Simulation summary

Mg₆In₂N (magnesium indium nitride) [P4/mmm, tetragonal]
functional: DFT-r2SCAN
avg. Bader charge (Mg): 1.48 e
avg. Bader charge (In): -3.12 e
avg. Bader charge (N): -2.61 e

Rb₃Ta₂NCl₁₀ [I4/mmm, tetragonal]
functional: r2SCAN+rVV10
avg. Bader charge (Rb): 0.89 e
avg. Bader charge (Ta): 2.62 e
avg. Bader charge (N): -1.28 e
avg. Bader charge (Cl): -0.66 e

Cs-Cd compound CsCd₁₃ [Fm3̄c, cubic]
functional: DFT-r2SCAN
avg. Bader charge (Cs): 0.67 e
avg. Bader charge (Cd): -0.05 e

Ba₂AgO₂Cl [R3̄m, rhombohedral]
functional: r2SCAN+rVV10
avg. Bader charge (Ag): 0.34 e
avg. Bader charge (Ba): 1.54 e
avg. Bader charge (O): -1.29 e
avg. Bader charge (Cl): -0.83 e

Sc-Pd-In compound Sc₆PdIn₃ [P2₁/m, monoclinic]
functional: DFT-r2SCAN
avg. Bader charge (Sc): 1.30 e
avg. Bader charge (Pd): -2.65 e
avg. Bader charge (In): -1.71 e

K2LiPuCl5 [Cmc21]
functional: r2SCAN+U
avg. Bader charge (K): 0.87 e
avg. Bader charge (Li): 0.90 e
avg. Bader charge (Pu): 1.56 e
avg. Bader charge (Cl): -0.84 e

Y2Ir3CuP4 [P-4m2]
functional: DFT-r2SCAN
avg. Bader charge (Y): 1.80 e
avg. Bader charge (Ir): -0.80 e
avg. Bader charge (Cu): 0.20 e
avg. Bader charge (P): -0.35 e

La-Mg-Ag-In compound La₂Mg₂Ag₉In [C222, orthorhombic]
functional: DFT-r2SCAN
avg. Bader charge (La): 1.53 e
avg. Bader charge (Mg): 1.53 e
avg. Bader charge (Ag): -0.66 e
avg. Bader charge (In): -0.15 e

Cr₅As (chromium arsenide) [C2/m, monoclinic]
functional: DFT-r2SCAN
avg. Bader charge (Cr): 0.23 e
avg. Bader charge (As): -1.16 e

PbIrBr₆ (lead iridium bromide) [C2/m, monoclinic]
functional: r2SCAN+rVV10
avg. Bader charge (Pb): 1.21 e
avg. Bader charge (Ir): 0.77 e
avg. Bader charge (Br): -0.33 e

SrNp(PO4)2 [Cmce]
functional: r2SCAN+U
avg. Bader charge (Sr): 1.70 e
avg. Bader charge (Np): 2.76 e
avg. Bader charge (P): 3.88 e
avg. Bader charge (O): -1.53 e

Ho-Pd-Ga compound HoPdGa [Pnma, orthorhombic]
functional: DFT-r2SCAN
avg. Bader charge (Ho): 1.59 e
avg. Bader charge (Pd): -1.34 e
avg. Bader charge (Ga): -0.25 e

Cs₂YMg₃F₁₂ (cesium yttrium magnesium fluoride) [R3̄m, rhombohedral]
functional: DFT-r2SCAN
avg. Bader charge (Cs): 0.95 e
avg. Bader charge (Y): 2.39 e
avg. Bader charge (Mg): 1.79 e
avg. Bader charge (F): -0.81 e

Ba2Au6Sn3 [P-62m]
functional: DFT-r2SCAN
avg. Bader charge (Ba): 1.38 e
avg. Bader charge (Au): -0.69 e
avg. Bader charge (Sn): 0.47 e

Sr₃USc₂As₆ (strontium uranium scandium arsenide) [C2/m, monoclinic]
functional: r2SCAN+rVV10
avg. Bader charge (Sr): 1.40 e
avg. Bader charge (U): 1.73 e
avg. Bader charge (Sc): 1.70 e
avg. Bader charge (As): -1.56 e

V-W-Mn compound V₂WMn₃ [P4/mmm, tetragonal]
functional: DFT-r2SCAN
avg. Bader charge (V): 0.63 e
avg. Bader charge (W): -0.14 e
avg. Bader charge (Mn): -0.38 e

TlCoGaF₆ (thallium cobalt gallium fluoride) [C2, monoclinic]
functional: r2SCAN+U
avg. Bader charge (Tl): 0.93 e
avg. Bader charge (Co): 1.54 e
avg. Bader charge (Ga): 2.18 e
avg. Bader charge (F): -0.78 e

MgFe₂CoC (magnesium iron cobalt carbide) [P4/mmm, tetragonal]
functional: DFT-r2SCAN
avg. Bader charge (Mg): 1.57 e
avg. Bader charge (Fe): 0.04 e
avg. Bader charge (Co): -0.13 e
avg. Bader charge (C): -1.51 e

LiFe₂F₆ (lithium iron fluoride) [P4₂nm, tetragonal]
functional: r2SCAN+U
avg. Bader charge (Li): 0.92 e
avg. Bader charge (Fe): 1.88 e
avg. Bader charge (F): -0.78 e

Ga-Sn compound Ga₇Sn [Fm3̄m, cubic]
functional: DFT-r2SCAN
avg. Bader charge (Ga): 0.00 e
avg. Bader charge (Sn): 0.03 e

Ni-Ir-Zn compound Ni₆IrZn [P4/mmm, tetragonal]
functional: DFT-r2SCAN
avg. Bader charge (Ni): 0.04 e
avg. Bader charge (Ir): -0.51 e
avg. Bader charge (Zn): 0.29 e

W₂MoSe₄S₂ [P3m1, trigonal]
functional: r2SCAN+rVV10
avg. Bader charge (W): 1.16 e
avg. Bader charge (Mo): 1.34 e
avg. Bader charge (Se): -0.57 e
avg. Bader charge (S): -0.68 e

NaAg₂SbBr₈ [P2/m, monoclinic]
functional: r2SCAN+rVV10
avg. Bader charge (Na): 0.87 e
avg. Bader charge (Ag): 0.62 e
avg. Bader charge (Sb): 1.57 e
avg. Bader charge (Br): -0.46 e

Cs₃K₃Te₂Se₄ [P6̄2m, hexagonal]
functional: r2SCAN+rVV10
avg. Bader charge (Cs): 0.76 e
avg. Bader charge (K): 0.81 e
avg. Bader charge (Te): -0.77 e
avg. Bader charge (Se): -0.79 e